compound & case & method & remark & result \\
\hline
cleavage of adsorbed CH3CH2I to adsorbed C2H5 plus adsorbed I on Mo(110) precovered to 1.1 PhMe per nm² & slab cell with a surface area of 1.75 nm² & RPBE//rev-vdW-DF2 & not checked against measurements & reaction energy with each species adsorbed separately -1.70 eV \\
the reaction SiI3N(C(CH3)(NCH3))(CH3)* → Me-amd* + SiI3* on Ni/Si-terminated NiSi(010) (axes b < a < c) & Me-amd: N,N'-dimethylacetamidinate & RPBE//rev-vdW-DF2 & not checked against measurements; a lower, chelated state may have been missed; an adsorbate has partly split; may include a sideways shift of the top layer, which this method favours & reaction energy with each species adsorbed separately -1.15 eV \\
Al(CH3CH(CH2)CH3)(acac)* → Al(acac)* + CH3CH(CH2)CH3* on the Al/Ru-terminated RuAl(110) surface & acac: acetylacetonate & optB88-vdW//rev-vdW-DF2 & this method puts whole depositions too far uphill & reaction energy with each species adsorbed separately 0.26 eV \\
loss of one H atom from adsorbed CH3CH2OH to the Ru(0001) surface, leaving CH3CH2O* and H*, at a chlorine precoverage of 5.9 atoms per nm² & slab cell with a surface area of 1.02 nm² & RPBE//rev-vdW-DF2 & not checked against measurements & reaction energy with each species adsorbed separately 0.42 eV \\
reaction Si3H8* → SiH3SiH2* + SiH3* on Ni-terminated δ-Ni2Si(100) (axes b < a < c) precovered with 5.7 CO per nm² & slab cell with a surface area of 1.05 nm² & RPBE//rev-vdW-DF2 & not checked against measurements; the layer rearranges into a higher form than its reference, and a lower one may exist; it may split as it lands & reaction energy with each species adsorbed separately -0.73 eV \\
elementary step HI* + F* ⟶ HF* + I* on F-precovered Rh(111) at 11.9 F per nm² & slab cell with a surface area of 1.01 nm² & optB88-vdW//rev-vdW-DF2 & not checked against measurements; an adsorbed state may be short-lived & reaction energy with each species adsorbed separately -2.82 eV \\
elementary step SiCH3* → CH3* + Si* on the Al/Cu-terminated η2-CuAl(001) surface, with cell axes ordered b < c < a & - & rev-vdW-DF2 & not checked against measurements & reaction energy with each species adsorbed separately -0.18 eV \\
reaction Al(Me-amd)Cl* → Al(Me-amd)* + Cl* on Al-terminated NiAl(100) & Me-amd: N,N'-dimethylacetamidinate & r²SCAN+rVV10//rev-vdW-DF2 & this method puts whole depositions too far uphill & reaction energy with each species adsorbed separately 0.02 eV \\
the reaction cyclo[CCCHCHCH]* → CCHCHCHC* on Ir(100) & - & optB88-vdW//rev-vdW-DF2 & not checked against measurements & reaction energy with each species adsorbed separately -0.32 eV \\
the reaction CHCNH2* → CHCNH* + H* on Co/Si-terminated CoSi2(110) & - & RPBE//rev-vdW-DF2 & not checked against measurements & reaction energy with each species adsorbed separately 0.51 eV \\
glassy SnO2 & reaction Sn-O + NH3 → Sn-NH2 + H-O of one molecule with one Sn-O bond, one representative bond of length 2.12 Å between the attacked Sn (bound to 6 O) and the departing O (bound to 4 Sn, at 95°, 100° and 117° to the bond) & rev-vdW-DF2 on r²SCAN+rVV10 geometries & the same calculation in r2SCAN+rVV10 missed its lab check on reaction energies; a learned potential made the glass; other bonds change too; the search is unsure in glasses with a metal & energy of the product minus that of the free molecule plus the empty glass 2.45 eV \\
amorphous SiBCN with 8% H (modelled as Si28B24N54C8H10) & reaction B-C + HBr → B-Br + H-C of one molecule with one B-C bond, at one 1.57 Å bond picked as typical, with the attacked B bonded to 2 N and 1 C, and the leaving C to 2 B and 2 Si at angles of 108°, 113° and 114° to the bond & rev-vdW-DF2 on r²SCAN+rVV10 geometries & the same calculation in r2SCAN+rVV10 missed its lab check on reaction energies; the glass is a bond-switching model; this glass's gap and easiest reactions may be those of defects & energy of the product minus that of the free molecule plus the empty glass 1.80 eV \\